DFT results

r2SCAN molecular dynamics run on O/W(110) at a coverage of 1.2 atoms/nm², recoil ejection of WO from the surface, kick along the outward normal to the group WO as a whole with ligands that it shared with its neighbours, which has 10 W-W and 2 O-W bonds to the surface and whose W lies 1.16 Å below the highest atom, 0.85 nm² cell at 0 K (remark: not checked against measurements) finished: outward kinetic energy left to the W once it has escaped (estimated after a recoil of 11.56 eV) = 0.05 eV, outward kinetic energy left to the W once it has escaped (estimated after a recoil of 12.14 eV) = 0.42 eV, outward kinetic energy left to the W once it has escaped (estimated after a recoil of 12.81 eV) = 0.47 eV, outward kinetic energy left to the W once it has escaped (estimated after a recoil of 18.07 eV) = 5.57 eV